Simulation summary

Crystal; Symmetry; System; Method; Remark; Lowest principal value of the saddle's elastic dipole less the ground state's orientation average (positive if it expands the crystal) [eV]; Middle principal value of the saddle's elastic dipole less the ground state's orientation average (positive if it expands the crystal) [eV]; Highest principal value of the saddle's elastic dipole less the ground state's orientation average (positive if it expands the crystal) [eV]
rutile SnO2; -; beryllium diffusing interstitially, path: the lowest for long-range travel along one line, charge +2; hybrid DFT (HSE06); not checked against measurements; -2.7; -0.2; 3.1
θ-Al2O3; C2/m; Zn migration by the interstitial mechanism, path: the lowest for long-range travel along one line, charge +2; DFT (r2SCAN); not checked against measurements; -18.9; 0.4; 12.2